First-principles data

Al$_5$CoY in P4/mmm, #123 | MACE-MPA-0 (machine-learned potential) | G$_{VRH}$: 77.96 GPa | Hill-averaged Young's modulus: 187.6 GPa | elastic stiffness c11: 204.3 GPa | elastic stiffness c12: 49.31 GPa | elastic stiffness c13: 59.35 GPa | elastic stiffness c33: 203.2 GPa